Simulation summary

Crystal, Symmetry, System, Theory, Remark, Result
Zn7MgSe8, "F-43m, #216", "tin on the zinc site, ordered alloy, Wyckoff 4b, NN: 4 Se, d_avg = 2.47 Å, growth limit of lowest defect formation energy, Δμ(Sn) = 0 eV, Δμ(Zn) = -0.79 eV vs. elements", r²SCAN with HSE06 band edges, not checked against measurements, "formation energy (charge +2, Fermi level at VBM) -1.18 eV; formation energy (charge +1, Fermi level at VBM) -0.09 eV; formation energy (charge 0, Fermi level at VBM) 1.43 eV; defect formation energy E^f for a mid-gap Fermi level 1.16 eV"
Bi3SbTe6, "R-3m, #166", "tungsten at an interstitial site, atomically ordered alloy, growth limit most favourable to defect formation, tungsten chemical potential of 0 eV measured from the element", r²SCAN+rVV10 with HSE06 band edges, a lower state may be missing; not checked against measurements, "formation energy (charge +6, Fermi level at VBM) 2.24 eV; formation energy (charge +5, Fermi level at VBM) 2.25 eV; formation energy (charge +4, Fermi level at VBM) 1.96 eV; formation energy (charge +3, Fermi level at VBM) 1.87 eV; formation energy (charge +2, Fermi level at VBM) 2.21 eV; formation energy (charge +1, Fermi level at VBM) 2.76 eV"
AlIn3As4, "P-43m, #215", "iodine on the arsenic site, ordered alloy, under the most favorable growth conditions for the defect, Δμ_I = -1.06 eV and Δμ_As = -0.72 eV relative to the elemental phases", r²SCAN+rVV10 with HSE06 band edges + a hydrogenic model with r²SCAN's band mass, not converged with the cell's size; not checked against measurements, "formation energy (charge +1, Fermi level at VBM) 0.97 eV; formation energy (charge 0, Fermi level at VBM) 2.00 eV"
Al2SbAs, "P-4m2, #115", "manganese at an interstitial site, atomically ordered alloy, growth limit most favourable to defect formation, manganese chemical potential of -0.45 eV measured from the element", r²SCAN+rVV10 with HSE06 band edges, a lower state may be missing; not checked against measurements, "formation energy (charge +2, Fermi level at VBM) 0.32 eV; formation energy (charge +1, Fermi level at VBM) 1.07 eV; defect formation energy E^f for a mid-gap Fermi level 1.66 eV"